First-principles data

crystal, space group, system, functional, remark, result
fourth transition state in the aqueous cleavage of the Ti-O bond of Ti(OH)3-OSi(OH)3 (a cluster model of a silicate of Ti) by HF2⁻, -, "3 further explicit waters, etchant at 1 mol/L, a path on which the metal first binds the new group; at this point: Ti-O breaks", B3LYP-D4/C-PCM, -, Ti(central)–O(leaving) bond length 3.242 Å; imaginary frequency magnitude 41 cm-1
α-cristobalite SiO2(101) with 2.4 OSiMe3 and 2.4 OH per nm², -, "O atom (in C5H10O2; bonded to C, and to Si of the surface) of reacted tBuCOOH (turned into C6H13O2 (with CH3 from the slab, on Si)), coverage 0.61 per nm²", r²SCAN ΔSCF on r²SCAN+rVV10 geometries, not checked against measurements; one of several forms of this termination; other products may be lower, core-level O 1s binding-energy shift (relative to O bonded to C in gaseous tBuCOOH) -0.85 eV; initial-state part of the O 1s shift (relative to O bonded to C in gaseous tBuCOOH) 0.28 eV; final-state (screening) part of the O 1s shift (relative to O bonded to C in gaseous tBuCOOH) -1.13 eV
Zn at the Σ5 (210)[001] symmetric tilt grain boundary in fcc Rh, -, one solute atom per 0.81 nm², PBEsol, the same calculation in r2SCAN missed its lab check, energy change on moving the solute from a substitutional site in bulk Rh to the most stable segregation site -0.32 eV
tetragonal Cu4La5P4O4Cl2, I4/mmm, r2SCAN structure, LAK, -, G/A (ballistic) across (001) 0.00124 ×10¹⁵ S/m²; G/A (ballistic) across (100) 0.186 ×10¹⁵ S/m²; G/A (ballistic) across (110) 0.161 ×10¹⁵ S/m²; G/A (ballistic) across (101) 0.185 ×10¹⁵ S/m²; G/A (ballistic) across (111) 0.161 ×10¹⁵ S/m²
2H-MoSe2 (P63/mmc) with P on 6.25% of the Se sites (2.0×10²¹ cm⁻³), -, "bulk layered crystal, periodic array of neutral dopants, at the undoped r2SCAN+rVV10 lattice, site symmetry 3m", r²SCAN+rVV10, not checked against measurements, average first-shell distance around phosphorus 2.396 Å; deviation of the phosphorus position from the ideal site 0.10 Å; mean radius R_1 of the replaced atom's first coordination shell in the dopant-free host 2.530 Å
"Ir3Ag surface alloy on Ir(111), confined to the top layer", -, -, r²SCAN+rVV10, the added element's arrangement is assumed, work function φ 5.38 eV
orthorhombic In4Rh2Hf5, Pbam, "r2SCAN structure, axes c < a < b", HSE06 + Boltzmann transport with a constant relaxation time, the same calculation in r2SCAN missed its lab check on Hall coefficients for a constant mean free path; the mean Hall coefficient's sign depends on the scattering that is assumed; may not be converged; so anisotropic that a polycrystal's value can lie far from the mean, "ordinary low-field Hall coefficient R_H for B ∥ a at 295 K (negative for electrons) -0.377 ×10⁻¹⁰ m³/C; ordinary low-field Hall coefficient R_H for B ∥ b at 295 K (negative for electrons) -1.46 ×10⁻¹⁰ m³/C; low-field ordinary Hall coefficient R_H at 295 K for B ∥ c 17.4 ×10⁻¹⁰ m³/C; ordinary ⟨R_H⟩ (295 K, B → 0, orientation average) 5.18 ×10⁻¹⁰ m³/C"
beta-SiC, -, "Br_{C}, charge +3, no free-carrier scattering", PBEsol (partly with r²SCAN force constants) + T-matrix and Boltzmann transport, "the same calculation in r2SCAN missed its lab check on dopants that give free carriers; the defect's scattering is probably a little low; may not be converged in the phonon mesh; from a small supercell, whose images affect the defect strongly", defect concentration at which κ_latt(300 K) is 10% below its defect-free value 1.8e+18 cm⁻³; defect concentration at which κ_latt(300 K) is 50% below its defect-free value 4.5e+19 cm⁻³
gas-phase reaction MgClBr → MgCl + Br, -, -, ωB97M-V//PBE0-D3(BJ), not checked against measurements, ΔH_diss(298 K) of the bond 397.9 kJ mol⁻¹; G(products) − G(reactants) at 298 K and 1 bar 362 kJ mol⁻¹; G(products) − G(reactants) at 500 K and 1 bar 336 kJ mol⁻¹; G(products) − G(reactants) at 700 K and 1 bar 311 kJ mol⁻¹
gaseous Al(NCO), -, name: (isocyanato)aluminium, B2GP-PLYP-D3(BJ)//ωB97X-D3(BJ), not checked against measurements, IP_vert 9.23 eV; adiabatic ionization energy 9.01 eV
the gas-phase reaction TaCl5 + H2 → TaHCl4 + HCl, -, -, ωB97M-V//PBE0-D3(BJ), not checked against measurements, "ΔH‡ (298 K), one step, relative to separated reactants 116.1 kJ mol⁻¹; single-step Gibbs energy of the transition state relative to separated reactants at 298 K and 1 bar 149 kJ mol⁻¹; single-step Gibbs energy of the transition state relative to separated reactants at 500 K and 1 bar 172 kJ mol⁻¹; single-step Gibbs energy of the transition state relative to separated reactants at 700 K and 1 bar 196 kJ mol⁻¹"
"aqueous conversion of [TeO2F2(OH)2]²⁻ (octahedral, singlet) to [TeO3F2]²⁻ (trigonal bipyramidal, singlet)", -, balanced by liquid water, r²SCAN-D4/SMD//B3LYP-D4 with no outer waters, not checked against measurements, standard Gibbs free energy change at 25 °C 6.0 kJ mol⁻¹